First-principles data

According to r²SCAN + transition-state theory with r²SCAN vibrations, AuAl in P21/m (0.2 at.% excess Al, cell with β = 92°) (remark: this method missed its lab check on diffusion in compounds; a lower path may exist) has a Arrhenius activation energy at 300 °C of the net-transport (not tracer) diffusivity of whole formula units (across (100)) of 1.98 eV, a log10 of the net-transport (not tracer) diffusivity of whole formula units in cm²/s at 100 °C (across (100)) of -25.5, a log10 of the net-transport (not tracer) diffusivity of whole formula units in cm²/s at 300 °C (across (100)) of -17.3, a log10 of the net-transport (not tracer) diffusivity of whole formula units in cm²/s at 400 °C (across (100)) of -14.8, a net-transport D0 of whole formula units normal to (100) of 1 cm²/s and an activation volume of the net-transport (not tracer) diffusivity of whole formula units (across (100)) of 0.80 atomic volumes.
According to r²SCAN + transition-state theory with r²SCAN vibrations, Al3Sc in Pm-3m (0.2 at.% excess Al) (remark: this method missed its lab check on diffusion in compounds; a lower path may exist) has an activation energy for net-transport (non-tracer) diffusion of whole formula units at 300 °C of 3.60 eV, a log10 D of whole formula units (D in cm²/s, net transport, not tracer) at 100 °C of -49.2, a log10 D of whole formula units (D in cm²/s, net transport, not tracer) at 300 °C of -32.2, a log10 D of whole formula units (D in cm²/s, net transport, not tracer) at 400 °C of -27.5, a frequency factor D0 for net diffusion of complete formula units, not tracer diffusion of 0.3 cm²/s and an activation volume describing the pressure dependence of the net-transport, non-tracer diffusivity of entire formula units of 1.47 atomic volumes.